compound  system  theory  remark  segregation energy from a substitutional site in bulk CoSi (negative if bound) [eV]
B substituting for Si at the B20 CoSi(001)/O-terminated α-quartz SiO2(0001) coincidence interface  solute at an Si site, 3.3 Å from the interface plane, 1.54 nm² of interface per solute atom, matching 8:7 surface unit cells, rotated 0°, SiO2 at 2.9% and 1.8% strain  r2SCAN meta-GGA  not checked against measurements; an idealized interface, with no sites tried inside the SiO2; the partner has distorted; the host has moments that may be an artifact; the interface was relaxed in a higher electronic state  -1.26
P substituting for Si at the B20 CoSi(001)/Ti-terminated TiN(111) coincidence interface  substituting on the most compressed Si site, one solute atom per 1.15 nm², matched at 6:15 surface cells, rotated by 0°, TiN strained by 1.5% and -2.4%  r2SCAN meta-GGA  not checked against measurements; an idealized interface, with no sites tried inside the TiN; the host has moments that may be an artifact; the interface was relaxed in a higher electronic state  -0.19